PBE+D3(BJ) gives rhombohedral InSbSeTe2 [R3m] (in the BiSbSeTe2 lattice) a mean distance to the nearest neighbour of 2.953 Å and a mean distance from the In site to its 6 nearest neighbours of 2.944 Å.
PBE gives HfO2 [Pca21] (remark: doubtful) a mean distance to the nearest neighbour of 2.068 Å.
PBEsol predicts that copper aluminate spinel (in the CuGa2O4 lattice) has a mean distance to the nearest neighbour of 1.972 Å and a mean distance from the Al site to its 6 nearest neighbours of 1.963 Å.
rev-vdW-DF2 gives WAsBr [P-6m2] (on the lattice of WPBr) a mean distance to the nearest neighbour of 2.597 Å and a mean distance from the As site to its 3 nearest neighbours of 2.556 Å.
PBE predicts that orthorhombic Ga4Au4Se6TeS [Amm2] (in the In4Ga4Se6TeS lattice) has a mean distance to the nearest neighbour of 2.512 Å and a mean distance from the Au site to its 10 nearest neighbours of 3.329 Å.
PBE gives tetragonal copper indium gallium selenide Cu2InGaSe4 [I-42m] (+2.25% [001] uniaxial strain, lateral dimensions fixed) a mean distance to the nearest neighbour of 2.491 Å, a shortest distance from In to its first shell of neighbours of 2.667 Å and a longest distance from In to its first shell of neighbours of 2.667 Å.
PBE predicts that FeCo2Pt [Fm-3m] (on the lattice of FeCo2Ge) has a mean distance to the nearest neighbour of 2.484 Å and a mean distance from the Pt site to its 8 nearest neighbours of 2.484 Å.
PBEsol predicts that tetragonal potassium magnesium phosphide KMgP [P4/nmm] (under biaxial strain of -4.5% in the (110) plane, other dimensions fixed) has a mean distance to the nearest neighbour of 2.773 Å, a shortest distance from Mg to its first shell of neighbours of 2.575 Å and a longest distance from Mg to its first shell of neighbours of 2.575 Å.
PBE predicts that monoclinic cobalt palladium nickel germanide Co2Pd3Ni3Ge8 [Pm] (under biaxial strain of +1.6% in the (100) plane, other dimensions fixed) has a mean distance to the nearest neighbour of 2.424 Å, a shortest distance from Co to its first shell of neighbours of 2.401 Å and a longest distance from Co to its first shell of neighbours of 3.021 Å.
PBEsol gives orthorhombic calcium palladium oxide CaPdO2 [Imma] (in the PbPdO2 lattice) a mean distance to the nearest neighbour of 2.070 Å and a mean distance from the Ca site to its 4 nearest neighbours of 2.236 Å.
PBEsol predicts that tetragonal gallium antimonide [I-4m2] (-2.25% [110] uniaxial strain, lateral dimensions fixed) has a mean distance to the nearest neighbour of 2.805 Å, a shortest distance from Sb to its first shell of neighbours of 2.805 Å and a longest distance from Sb to its first shell of neighbours of 3.069 Å.
r²SCAN gives tetragonal thorium platinum germanide ThPt2Ge2 [P4/nmm] (under biaxial strain of +2% in the (001) plane, other dimensions fixed) a mean distance to the nearest neighbour of 2.674 Å, a shortest distance from Pt to its first shell of neighbours of 2.485 Å and a longest distance from Pt to its first shell of neighbours of 2.583 Å.
PBE gives monoclinic titanium niobium nitride Ti4NbN5 [C2/m] (+2% [100] uniaxial strain, lateral dimensions fixed) a mean distance to the nearest neighbour of 2.125 Å, a shortest distance from Nb to its first shell of neighbours of 2.187 Å and a longest distance from Nb to its first shell of neighbours of 2.208 Å.
PBEsol predicts that rhombohedral tin silicide Sn3Si7 [R3m] (under biaxial strain of -3% in the (0001) plane, other dimensions fixed) has a mean distance to the nearest neighbour of 2.378 Å, a shortest distance from Si to its first shell of neighbours of 2.298 Å and a longest distance from Si to its first shell of neighbours of 2.563 Å.
PBEsol gives a two-dimensional (2D) nanosheet of niobium molybdenum telluride NbMoTe4 (+1% equibiaxial in-plane strain) a mean distance to the nearest neighbour of 2.727 Å, a height between the outermost atoms of 3.787 Å, a shortest distance from Nb to its first shell of neighbours of 2.770 Å and a longest distance from Nb to its first shell of neighbours of 2.787 Å.
PBE predicts that monoclinic bismuth arsenide Bi7As3 [Cm] (under biaxial strain of -3% in the (010) plane, other dimensions fixed) has a mean distance to the nearest neighbour of 2.851 Å, a shortest distance from Bi to its first shell of neighbours of 2.788 Å and a longest distance from Bi to its first shell of neighbours of 3.429 Å.
r²SCAN predicts that monoclinic magnesium lead zinc sulfide Mg3Pb3Zn2S8 [C2/m] (in the Mg3Cd3Zn2S8 lattice) has a mean distance to the nearest neighbour of 2.545 Å and a mean distance from the Pb site to its 6 nearest neighbours of 2.811 Å.
PBEsol predicts that antiperovskite AlTi3N (in the Ti3InN lattice) has a mean distance to the nearest neighbour of 2.246 Å and a mean distance from the Al site to its 12 nearest neighbours of 2.934 Å.
PBE gives orthorhombic copper tantalum oxide CuTaO3 [Cmcm] a mean distance to the nearest neighbour of 1.904 Å, a lattice constant b of 7.530 Å and a lattice constant c of 5.502 Å.
PBE predicts that h-magnesia [P63/mmc] (+2.25% [0001] uniaxial strain, lateral dimensions fixed) has a mean distance to the nearest neighbour of 2.031 Å, a shortest distance from Mg to its first shell of neighbours of 2.031 Å and a longest distance from Mg to its first shell of neighbours of 2.163 Å.
PBEsol gives a two-dimensional (2D) nanosheet of cupric sulfide (in the FeS lattice) a mean distance to the nearest neighbour of 2.293 Å, a height between the outermost atoms of 2.899 Å and a mean distance from the Cu site to its 4 nearest neighbours of 2.293 Å.
PBEsol gives CdCu [Amm2] (on the lattice of AuCu) a mean distance to the nearest neighbour of 2.607 Å and a mean distance from the Cd site to its 10 nearest neighbours of 2.696 Å.
PBEsol gives cubic sodium potassium iridium fluoride Na2KIrF6 [Fm-3m] (in the Na2KAlF6 lattice) a mean distance to the nearest neighbour of 2.198 Å and a mean distance from the Ir site to its 6 nearest neighbours of 1.963 Å.
PBEsol gives monoclinic strontium ruthenium niobium oxide Sr2RuNbO6 [C2/m] (+2% [010] uniaxial strain, lateral dimensions fixed) a mean distance to the nearest neighbour of 2.110 Å, a shortest distance from Nb to its first shell of neighbours of 1.972 Å and a longest distance from Nb to its first shell of neighbours of 1.992 Å.
r²SCAN gives tetragonal strontium aluminum niobate [P4/mmm] (in the Sr2FeNbO6 lattice) a mean distance to the nearest neighbour of 2.115 Å and a mean distance from the Al site to its 6 nearest neighbours of 2.000 Å.
PBEsol gives CdHgZn3S5 [R3m] (-2.25% biaxial strain in the (11-20) plane, other dimensions held) a mean distance to the nearest neighbour of 2.336 Å, a shortest distance from Zn to its first shell of neighbours of 2.277 Å and a longest distance from Zn to its first shell of neighbours of 2.335 Å.
r²SCAN gives orthorhombic osmium carbide OsC2 [Pmmn] (in the OsB2 lattice) a mean distance to the nearest neighbour of 1.672 Å and a mean distance from the C site to its 3 nearest neighbours of 1.917 Å.
PBE+D3(BJ) gives monoclinic Sb4Se3Te3 [Pm] (-3% [100] uniaxial strain, lateral dimensions fixed) a mean distance to the nearest neighbour of 2.782 Å, a shortest distance from Sb to its first shell of neighbours of 2.641 Å and a longest distance from Sb to its first shell of neighbours of 3.472 Å.
PBE gives monoclinic barium tin oxide [C2/m] (in the BaBiO3 lattice) a mean distance to the nearest neighbour of 2.342 Å and a mean distance from the Sn site to its 6 nearest neighbours of 2.212 Å.
PBEsol gives cubic Th-Fe compound ThFe2 [Fd-3m] (in the ThOs2 lattice) a mean distance to the nearest neighbour of 2.856 Å and a mean distance from the Fe site to its 6 nearest neighbours of 2.700 Å.
PBE predicts that Si [I-43m] (+3.6% uniaxial strain along [001], other dimensions held) has a mean distance to the nearest neighbour of 2.384 Å, a shortest distance from Si to its first shell of neighbours of 2.374 Å and a longest distance from Si to its first shell of neighbours of 2.446 Å.
PBEsol predicts that zinc-blende mercuric selenide (in the CdSe lattice) has a mean distance to the nearest neighbour of 2.637 Å and a mean distance from the Hg site to its 4 nearest neighbours of 2.637 Å.